DFT results

With PBEsol (partly with r2SCAN force constants) + T-matrix and Boltzmann transport, we obtain for F in an interstitial position (F_i) in wurtzite BeO (-1 charge state, 1 × 10²⁰ defects per cm³, excluding phonon scattering by free carriers) (remark: the same calculation in r2SCAN missed its lab check on dopants that give free carriers; the defect's scattering is probably a little low) an average rate of phonon scattering by defects at 3 THz of 2.4 ns⁻¹, an average rate of phonon scattering by defects at 4 THz of 9.1 ns⁻¹, an average rate of phonon scattering by defects at 6 THz of 110 ns⁻¹, an average rate of phonon scattering by defects at 8 THz of 220 ns⁻¹, an average rate of phonon scattering by defects at 12 THz of 180 ns⁻¹ and an average rate of phonon scattering by defects at 16 THz of 190 ns⁻¹. Calculations on Mo on Si's site in 3C-SiC (space group F-43m) (charge +2, no free-carrier scattering, 1e20 defects/cm³) with HSE06 (partly with r2SCAN force constants) + T-matrix and Boltzmann transport (remark: the same calculation in r2SCAN missed its lab check on dopants that give free carriers; the defect's scattering is probably a little low; from a small supercell, whose images affect the defect strongly) yield an average rate of phonon scattering by defects at 2 THz of 0.69 ns⁻¹, an average rate of phonon scattering by defects at 3 THz of 4.9 ns⁻¹, an average rate of phonon scattering by defects at 4 THz of 31 ns⁻¹, an average rate of phonon scattering by defects at 6 THz of 350 ns⁻¹, an average rate of phonon scattering by defects at 8 THz of 110 ns⁻¹ and an average rate of phonon scattering by defects at 12 THz of 93 ns⁻¹. With r2SCAN + T-matrix and Boltzmann transport, we obtain for the Ga vacancy in beta-Ga2O3 (tetrahedrally coordinated Ga site, charge state -3, free-carrier scattering neglected, defect concentration 1 × 10²⁰ cm⁻³) (remark: this method missed its lab check on dopants that give free carriers; the defect's scattering is probably a little low; the change in the bonds probably reaches beyond the atoms calculated; a lower structure may have been missed; this charge state may not be the stable one) an average rate of phonon scattering by defects at 1.5 THz of 6.8 ns⁻¹, an average rate of phonon scattering by defects at 2 THz of 23 ns⁻¹, an average rate of phonon scattering by defects at 3 THz of 110 ns⁻¹, an average rate of phonon scattering by defects at 4 THz of 150 ns⁻¹ and an average rate of phonon scattering by defects at 6 THz of 130 ns⁻¹. With HSE06 (partly with r2SCAN force constants) + T-matrix and Boltzmann transport, we obtain for Sn on Al's site in alpha-Al2O3 (space group R-3c) (charge -1, no free-carrier scattering, 1e20 defects/cm³) (remark: the same calculation in r2SCAN missed its lab check on dopants that give free carriers; the defect's scattering is probably a little low) an average rate of phonon scattering by defects at 2 THz of 2.7 ns⁻¹, an average rate of phonon scattering by defects at 3 THz of 53 ns⁻¹, an average rate of phonon scattering by defects at 4 THz of 380 ns⁻¹, an average rate of phonon scattering by defects at 6 THz of 120 ns⁻¹, an average rate of phonon scattering by defects at 8 THz of 170 ns⁻¹ and an average rate of phonon scattering by defects at 12 THz of 240 ns⁻¹. With HSE06 (partly with r2SCAN force constants) + T-matrix and Boltzmann transport, we obtain for Zn on Si's site in zinc-blende GeSi (space group F-43m) (ordered model, charge -2, no free-carrier scattering, 1e20 defects/cm³) (remark: the same calculation in r2SCAN missed its lab check on dopants that give free carriers; the real, disordered material conducts heat much less well) an average rate of phonon scattering by defects at 0.5 THz of 0.012 ns⁻¹, an average rate of phonon scattering by defects at 1 THz of 0.22 ns⁻¹, an average rate of phonon scattering by defects at 1.5 THz of 1.7 ns⁻¹, an average rate of phonon scattering by defects at 2 THz of 22 ns⁻¹, an average rate of phonon scattering by defects at 3 THz of 98 ns⁻¹ and an average rate of phonon scattering by defects at 4 THz of 60 ns⁻¹. With r2SCAN + T-matrix and Boltzmann transport, we obtain for substitutional Fe on the Ga site (Fe_Ga) in rhombohedral GaInZnO4 (space group No. 160) (ordered model, q = +1, spin moment 4 μB, without phonon-carrier scattering, n_def = 1×10²⁰ cm⁻³) (remark: this method missed its lab check on dopants that give free carriers; the defect's scattering is probably a little low; leaves out scattering by the defect's spin or reorientation; the change in the bonds probably reaches beyond the atoms calculated; the real, disordered material conducts heat much less well) an average rate of phonon scattering by defects at 0.5 THz of 0.0039 ns⁻¹, an average rate of phonon scattering by defects at 1 THz of 0.048 ns⁻¹, an average rate of phonon scattering by defects at 1.5 THz of 0.21 ns⁻¹, an average rate of phonon scattering by defects at 2 THz of 0.66 ns⁻¹, an average rate of phonon scattering by defects at 3 THz of 15 ns⁻¹ and an average rate of phonon scattering by defects at 4 THz of 16 ns⁻¹. Calculations on Ge on As's site in cubic BAs (space group F-43m) (charge -1, no free-carrier scattering, 1e20 defects/cm³) with PBEsol (partly with r2SCAN force constants) + T-matrix and Boltzmann transport (remark: the same calculation in r2SCAN missed its lab check on dopants that give free carriers; the change in the bonds probably reaches beyond the atoms calculated) yield an average rate of phonon scattering by defects at 1.5 THz of 0.0042 ns⁻¹, an average rate of phonon scattering by defects at 2 THz of 0.013 ns⁻¹, an average rate of phonon scattering by defects at 3 THz of 0.093 ns⁻¹, an average rate of phonon scattering by defects at 4 THz of 1.5 ns⁻¹, an average rate of phonon scattering by defects at 6 THz of 3.9 ns⁻¹ and an average rate of phonon scattering by defects at 8 THz of 3.0 ns⁻¹. With r2SCAN + T-matrix and Boltzmann transport, we obtain for B on Sb's site in AlSb (space group F-43m) (charge -2, no free-carrier scattering, 1e20 defects/cm³) (remark: this method missed its lab check on dopants that give free carriers; the defect's scattering is probably a little low) an average rate of phonon scattering by defects at 0.5 THz of 0.068 ns⁻¹, an average rate of phonon scattering by defects at 1 THz of 1.3 ns⁻¹, an average rate of phonon scattering by defects at 1.5 THz of 9.5 ns⁻¹, an average rate of phonon scattering by defects at 2 THz of 44 ns⁻¹ and an average rate of phonon scattering by defects at 3 THz of 120 ns⁻¹.